Calculated properties

At the r2SCAN+U shifted to the HSE06 gap level, Bi2CoTiO6 [P21/c] shows a direct absorption edge (α = 1 μm⁻¹) of 3.44 eV, a theoretical absorption threshold measured from the band-gap energy of 0.28 eV, a direct absorption edge (α = 10 μm⁻¹) of 3.70 eV, a direct absorption coefficient at 589 nm of 0.00 per μm and an ideal solar cell efficiency η (thickness L = 0.5 μm, direct absorption) of 1.6 %. According to r2SCAN+rVV10 shifted to the HSE06 gap, NaGaBr4 [#62] has a direct absorption edge (α = 1 μm⁻¹) of 4.82 eV, a theoretical absorption threshold measured from the band-gap energy of 0.05 eV, a direct absorption edge (α = 10 μm⁻¹) of 5.28 eV, a direct absorption coefficient at 589 nm of 0.00 per μm and an ideal solar cell efficiency η (thickness L = 0.5 μm, direct absorption) of 0.0 %. According to r2SCAN shifted to the HSE06 gap, TbDy(PO4)2 [I-4m2] (remark: 4f levels left out) has a direct absorption edge (α = 1 μm⁻¹) of 8.06 eV, a theoretical absorption threshold measured from the band-gap energy of 0.13 eV, a direct absorption edge (α = 10 μm⁻¹) of 8.26 eV, a direct absorption coefficient at 589 nm of 0.00 per μm and an ideal solar cell efficiency η (thickness L = 0.5 μm, direct absorption) of 0.0 %. At the r2SCAN+rVV10 shifted to the HSE06 gap level, K3Tl3MgBr8 [R-3m] shows a direct absorption edge (α = 1 μm⁻¹) of 4.43 eV, a theoretical absorption threshold measured from the band-gap energy of 0.13 eV, a direct absorption edge (α = 10 μm⁻¹) of 4.84 eV, a direct absorption coefficient at 589 nm of 0.00 per μm and an ideal solar cell efficiency η (thickness L = 0.5 μm, direct absorption) of 0.0 %.